Simulation summary

## tetragonal PbTiO3 [P4mm], Mn on Ti's site
r2SCAN results
Q_Bader(Mn), q = +1: 2.02 e
Q_Bader(Mn), q = 0: 1.96 e
Q_Bader(Mn), q = -1: 1.80 e
Q_Bader(Mn), q = -2: 1.51 e